Within r²SCAN+rVV10, cubic NiAl (110) covered by fcc Ag (110) is found to have an interfacial work of separation of 2.57 J/m², a shortest interatomic distance across the interface of 2.64 angstrom and a work function difference (Ag minus NiAl) of -0.668 eV.
Within r²SCAN+rVV10, loellingite FeAs$_2$ (010) covered by cubic BaO (100), lattice match 2 is found to have an interfacial work of separation of 0.514 J/m², a shortest interatomic distance across the interface of 3.50 angstrom and an interface dipole of -1.81 eV.
tetragonal CuGaSe$_2$ (110) covered by cubic AlAs (110) was studied in r²SCAN+rVV10, where its interfacial work of separation equals 1.52 J/m², its shortest interatomic distance across the interface equals 2.34 angstrom and its interface dipole equals -0.0445 eV.
Within r²SCAN+rVV10, orthorhombic Sr$_2$Si (001) covered by cubic SrS (100) is found to have an interfacial work of separation of 0.685 J/m², a shortest interatomic distance across the interface of 2.96 angstrom and an interface dipole of -0.437 eV.
tetragonal HfO$_2$ (001) covered by rhombohedral B (01$\bar{1}$2) was studied in r²SCAN+rVV10, where its interfacial work of separation equals 3.03 J/m², its shortest interatomic distance across the interface equals 1.44 angstrom and its interface dipole equals 0.771 eV.
orthorhombic MgB$_7$ (011) covered by α-SrBr$_2$ (110) was studied in r²SCAN+rVV10, where its interfacial work of separation equals 0.742 J/m², its shortest interatomic distance across the interface equals 2.11 angstrom and its interface dipole equals -0.369 eV.
cubic InSb (110) covered by cubic ZnS (110) was studied in r²SCAN+rVV10, where its interfacial work of separation equals 0.256 J/m², its shortest interatomic distance across the interface equals 2.78 angstrom and its interface dipole equals 0.660 eV.
Within r²SCAN+rVV10, fergusonite GdNbO$_4$ (010) covered by cubic ZnS (110) is found to have an interfacial work of separation of 0.554 J/m², a shortest interatomic distance across the interface of 2.06 angstrom and an interface dipole of 0.756 eV.